Simulation summary

oxygen vacancy in amorphous In–Zn–O (In:Zn = 2:1), 168-atom sample no. 6
functional: DD-PBE0 + transition-state theory with r²SCAN prefactors
remark: a learned potential made the glass; not checked against measurements
log10 of the defect's diffusivity in cm²/s (charge +2, at 100 °C): -13.7
log10 of the defect's diffusivity in cm²/s (charge +2, at 200 °C): -11.1
log10 of the defect's diffusivity in cm²/s (charge +2, at 300 °C): -9.4
log10 of the defect's diffusivity in cm²/s (charge +2, at 400 °C): -8.3

low-density a-InGaZnO4 model with ρ = 5.24 g·cm⁻³, Zn atom (neighbours O at 1.93, 1.96 and 2.00 Å; H at 1.62 Å; nearest metal Ga at 2.95 Å; 1.62 Å from the defect) at an O vacancy holding one H (charge +1; as H on metal; the missing O was bonded to 1 Ga and 2 Zn; nearest metals Ga at 1.6 Å, Zn at 2.0 Å, Zn at 2.1 Å, Zn at 3.4 Å and Ga at 3.6 Å)
functional: LAK ΔSCF on r²SCAN geometries
remark: not checked against measurements; a learned potential made the glass; without the cell's charged background, about 0.2 eV higher per unit of positive charge
core-level Zn 2p binding-energy shift (relative to its element's mean in the defect-free film): 0.16 eV

SiH3 adlayer/TiSi(210) (Si-terminated, b < c < a), 0.97 nm² cell
functional: rev-vdW-DF2
work function (4.1 per nm²): 4.29 eV
mean Bader charge per adsorbate (4.1 per nm²): -0.46 e
work function (5.1 per nm²): 4.59 eV
mean Bader charge per adsorbate (5.1 per nm²): -0.36 e
work function (6.2 per nm²): 5.00 eV
mean Bader charge per adsorbate (6.2 per nm²): -0.32 e

N on O's site in amorphous In-Ga-Zn oxide (In:Ga:Zn = 2:1:2), at an O site originally bonded to Zn at 2.03 Å, Zn at 2.08 Å, In at 2.11 Å, In at 2.25 Å
functional: HISS
remark: a learned potential made the glass; not checked against measurements, and a related check on crystals missed; one site in one model
reaction energy of filling the O vacancy (negative if favourable) (from ½N2, charge 0 when empty and -1 when filled, Fermi level at the conduction band minimum): 0.19 eV
reaction energy of filling the O vacancy (negative if favourable) (from ½N2, charge +2 when empty and -1 when filled, Fermi level at the conduction band minimum): 0.56 eV

untwisted (0°) bilayer of ZrSe2 atop GaSe with the bottom-to-top stacking sequence AbbA CaB, sites lettered from the bottom, anions in capitals, strained to a common lattice
functional: optB86b-vdW
remark: not checked against measurements; sensitive to the choice of valence shells
energy relative to AbbA BcA stacking: 15.77 meV per unit cell
interlayer spacing between the facing atomic planes: 3.180 Å

wurtzite GaN (P63mc), interstitial F, charge -1, C3v symmetry
functional: HSE06 at r²SCAN's lattice
remark: further local modes may be missing
mean distance from F to 3 Ga neighbours (for the defect's F): 1.979 Å

bcc W(100) roughened by 0.75 monolayer of its own atoms on random lattice sites, mean of 2 samples, 161 Å² surface cell
functional: DFT-r2SCAN
remark: not checked against measurements; the bare face reconstructs in this cell
fraction of reflected electrons that keep their in-plane wavevector: 0.38
fraction of electrons reflected into another band: 0.38

the reaction CHOH* → COH* + H* on Co(0001)
functional: harmonic transition-state theory on r²SCAN+rVV10//rev-vdW-DF2
remark: the same calculation in rev-vdW-DF2 missed its lab check on barriers; no saddle was found on the path
log10 of the forward rate constant in s⁻¹ (200 °C): 11.7
log10 of the forward rate constant in s⁻¹ (300 °C): 12.1
log10 of the forward rate constant in s⁻¹ (400 °C): 12.4
log10 of the backward rate constant in s⁻¹ (300 °C, per site at unit coverages): 5.8

transition structure for gas-phase silyl-group transfer between Zn(C2H5)2 and SiH4 to form Zn(C2H5)(SiH3) and C2H6, singlet path
functional: ωB97X-D3(BJ)
Zn-C distance (breaking bond): 2.15 Å
Zn-C Mayer bond order (breaking bond): 0.61
H-Si distance (breaking bond): 1.91 Å
H-Si Mayer bond order (breaking bond): 0.36
Zn-Si distance (forming bond): 2.61 Å
Zn-Si Mayer bond order (forming bond): 0.47

reaction Cu(hfac)2* + H* → Cu(hfac)* + Hhfac* on Al-terminated θ-CuAl2(001), Hhfac: hexafluoroacetylacetone (enol), hfac: hexafluoroacetylacetonate
functional: RPBE//rev-vdW-DF2
remark: this method puts whole depositions too far uphill
reaction energy (each species adsorbed separately): -0.51 eV

(10-14) NiCl2, ligand transfer Cl* + Si(CH3)3(NMe2) → NMe2* + SiCl(CH3)3, which hands NMe2 to a top Ni atom (originally bonded to 5 Cl), 1.44 nm² cell
functional: r²SCAN+rVV10
remark: not checked against measurements; includes a rearrangement after desorption; its electronic state is in doubt
desorption energy of the gaseous product: -0.56 eV

reaction NbF2Cl2(g) + e⁻ → NbFCl2⁻(g) + F(g)
functional: PBE0-D3(BJ)//ωB97X-D3(BJ)
remark: not checked against measurements
thermochemical threshold energy at 0 K: 3.75 eV

gas-phase reaction Pb(OMe)4 → PbH(OMe)3 + HCHO
functional: r²SCAN-D4//PBE0-D3(BJ)
remark: not checked against measurements
activation enthalpy at 298 K (one step): 158.7 kJ/mol

Si(100)-(2×1), with one OH and one H on each dimer, and every OH on the same side of the row, C atom (in CH2O2; bonded to H and 2 O, and to Si of the surface) of reacted HCOOH (inserted into a surface Si-Si bond), coverage 0.85 per nm²
functional: r²SCAN on r²SCAN+rVV10 geometries
remark: other products may be lower
Bader charge of C (ground state): 0.44 e
Bader charge of C (with the core hole, counting its charge): -0.22 e
adsorbate's gain of Bader electrons with the core hole (which overstates the charge transfer): 0.37

free-standing (101) slab of polar orthorhombic (Pca21) Hf0.5Zr0.5O2 with 8 cation layers, polar axis c, Hf and Zr in alternate planes, 1×2 cell, with 1 × (OH⁻ added on the positive face and H⁺ added on the negative face) per 74 Å² cell
functional: r²SCAN+rVV10
remark: not checked against measurements
change from the bulk in the spacing between cation layers 1 and 2 (counted from the polarization's positive face): -16.1 %
change from the bulk in the spacing between cation layers 2 and 3 (counted from the polarization's positive face): 7.3 %
change from the bulk in the spacing between cation layers 3 and 4 (counted from the polarization's positive face): -0.4 %
change from the bulk in the spacing between cation layers 4 and 5 (counted from the polarization's positive face): 0.6 %
change from the bulk in the spacing between cation layers 5 and 6 (counted from the polarization's positive face): -0.7 %
change from the bulk in the spacing between cation layers 6 and 7 (counted from the polarization's positive face): 6.2 %

vapor-phase conversion of Rh(CH2CHCH2)(CO)2 and Al(CH3)3 into Rh(CH3)(CO)2 and Al(CH2CHCH2)(CH3)2 by exchange of ligands
functional: r²SCAN-D4//ωB97X-D3(BJ)
remark: not checked against measurements
transition-state enthalpy at 298 K (relative to the separated reactants, singlet path, step 1 of 2): 16.7 kJ/mol

an isolated pair of neutral O and Os atoms, lowest electronic state found, the interaction energy over the bare nuclei's repulsion
functional: scalar-relativistic r²SCAN
remark: not checked against measurements; lacks spin-orbit coupling, which matters here
screening function (0.8 Å apart): 0.0133
screening function (0.9 Å apart): 0.00823
screening function (1 Å apart): 0.00489
screening function (1.1 Å apart): 0.00264
screening function (1.2 Å apart): 0.00112
screening function (1.3 Å apart): 0.000131

the gas-phase reaction GaMe2Cl + NH3 → GaMeCl(NH2) + CH4
functional: ωB97M(2)//PBE0-D3(BJ)
remark: not checked against measurements; the barrier from the reactants' complex may be much higher
activation enthalpy at 298 K (one step, from separated reactants): 84.8 kJ/mol

OH-terminated amorphous SiO2 (4.1 OH nm⁻²), C atom (in a molecule with no bond to the surface; bonded to 2 H and 2 C) of intact adsorbed EtCOOH, coverage 0.69 per nm²
functional: r²SCAN ΔSCF on r²SCAN+rVV10 geometries
remark: not checked against measurements; one small patch, and a learned potential made the glass; the surface is metastable, as it has a lower form
core-level C 1s binding-energy shift (relative to C bonded to 2 H and 2 C in gaseous EtCOOH): -0.86 eV
initial-state part of the C 1s shift (relative to C bonded to 2 H and 2 C in gaseous EtCOOH): 0.00 eV
final-state (screening) part of the C 1s shift (relative to C bonded to 2 H and 2 C in gaseous EtCOOH): -0.86 eV

rock-salt tin arsenide, r2SCAN structure
functional: r²SCAN with spin–orbit coupling + Boltzmann transport with a constant relaxation time
remark: the same calculation in r2SCAN missed its lab check on Hall coefficients for a constant mean free path
ordinary weak-field Hall coefficient at 295 K (negative if electron-like): -1.95 ×10⁻¹⁰ m³/C

gas-phase reaction TaI5 + H2S → TaI4(SH) + HI
functional: PBE0-D3(BJ)
remark: not checked against measurements; the saddle lies below the separated products; the barrier from the reactants' complex may be much higher
activation enthalpy at 298 K (one step, from separated reactants): 8.4 kJ/mol
activation entropy at 298 K and 1 bar (one step, from separated reactants): -153 J/(mol K)

wurtzite AlN (P63mc), vacancy of Al, charge 0, spin 3/2, about C3v symmetry, nucleus: N with 3 Al at 1.86 Å, 3.36 Å from the atom with the most spin
functional: PBEsol on HSE06 geometries
isotropic ¹⁴N hyperfine coupling a: 7.30 MHz
axial ¹⁴N hyperfine coupling b (A∥ = a + 2b): 7.93 MHz
quadrupole coupling eQVzz/h of ¹⁴N: 3.38 MHz
net spin on the atom (in its Voronoi cell): 0.535 electrons

MoO2F/Mo(321) adsorption system
functional: detailed balance with unit sticking on r²SCAN+rVV10//rev-vdW-DF2
remark: the same calculation in rev-vdW-DF2 missed its lab check on binding energies
log10 of the desorption rate constant in s⁻¹ (200 °C): -51.5
log10 of the desorption rate constant in s⁻¹ (300 °C): -39.2
log10 of the desorption rate constant in s⁻¹ (400 °C): -30.7

amorphous Ta2O5 surface with an OH density of 4.7 nm⁻², reaction [C4H12NSi]* + Ru(tmm)(CO)3 → [C4H12NSi]Ru(tmm)(CO)2* + CO (Ru(tmm)(CO)3 = tricarbonyl(trimethylenemethane)ruthenium) at a full inhibitor layer of bis(dimethylamino)dimethylsilane (bound by SiMe2(NMe2)2 + H* → SiC4H12N* + C2H7N; 3.1 per nm²), 1.27 nm² cell
functional: optB88-vdW//r²SCAN+rVV10
remark: not checked against measurements; one patch of a glass that a learned potential made; the slab has a lower form
reaction energy (from the separated reactants to the adsorbed products): 0.69 eV
reaction energy (from the separated reactants to the separated products): 0.95 eV

H-terminated Si0.5Ge0.5(100)-(2×1) (one H per dimer atom), recoil ejection of SiH from the surface, kick along the outward normal to the group SiH as a whole, which has 3 Si-Ge bonds to the surface and whose Si lies 1.47 Å below the highest atom, 1.22 nm² cell at 0 K, one trajectory after a recoil of 8.318 eV
functional: r²SCAN molecular dynamics
force pulling the SiH back (at 7.36 fs): 3.42 eV/Å
force pulling the SiH back (at 15.29 fs): 4.48 eV/Å
force pulling the SiH back (at 24.3 fs): 2.97 eV/Å
force pulling the SiH back (at 35.74 fs): 1.58 eV/Å
force pulling the SiH back (at 50.16 fs): 1.16 eV/Å
force pulling the SiH back (at 68.51 fs): 0.37 eV/Å

Be-doped rock-salt MgO (2 Be replacing Mg in 16 formula units), one quasi-random cell, (001) film at +2% biaxial strain, space group P1, pseudocubic axes a ≤ b
functional: DFT (LDA)
remark: the same calculation in PBEsol on the r2SCAN+rVV10 structure missed its lab check
optical permittivity along a: 3.17
optical permittivity along b: 3.18
optical permittivity along c: 3.12

polar orthorhombic ZrO2 (space group 29) with a cation-site Ce fraction of 6.25%, (111) film at 0% biaxial strain, one quasi-random Zr30Ce2O64 cell, lowest unconstrained path found for polarization reversal in 32 formula units
functional: r²SCAN+rVV10
remark: not checked against measurements
switching barrier: 30.8 meV per formula unit

cation-anion co-doped bulk Al0.75Sc0.25N in the graphite-like hexagonal phase (sheets held planar, Zn replacing 8.33% of cations and O replacing 8.33% of anions), stress-free, one quasi-random Al32Sc12Zn4N44O4 cell
functional: DFT (LDA)
remark: the same calculation in HSE06 missed its lab check
calculated band gap (counting any defect levels): 1.76 eV

gas-phase dissociative electron attachment e⁻ + Ta(NtBu)Br3 → Ta(NtBu)Br2⁻ + Br
functional: B2GP-PLYP-D3(BJ)//ωB97X-D3(BJ)
remark: not checked against measurements; a ground state's spin is unsure
thermochemical threshold energy at 0 K: 3.01 eV

(10-13)[1-210] symmetric tilt grain boundary in AlB2-type TiB2
functional: r²SCAN + Landauer transport
remark: this method missed its lab check on pure metals' clean boundaries
specific resistance of one spin channel alone (spin up): 8.55 fΩ m²
specific resistance of one spin channel alone (spin down): 8.22 fΩ m²

single Sb atom on freestanding pristine monolayer 1T-SnS2
functional: RPBE on r²SCAN+rVV10 geometries
remark: not checked against measurements
barrier to pass through the sheet from where it lands: 2.45 eV
barrier to pass through the sheet from its deepest site: 2.50 eV

clean Rh(111), surface Rh atom (bonded to 9 Rh, and to N and Si of the adsorbate; 0.1 Å above the adsorbate-free surface's top heavy atom) beside reacted SiMe3(NHSiMe3) (split into C4H13NSi2 (on Rh) and 2 × CH3 (on Rh)), coverage 1.01 per nm²
functional: r²SCAN+rVV10
remark: other products may be lower
shortest bond length Rh-Rh: 2.64 Å
longest bond length Rh-Rh: 2.81 Å
bond length Rh-N (to the adsorbate): 2.22 Å
bond length Rh-Si (to the adsorbate): 2.63 Å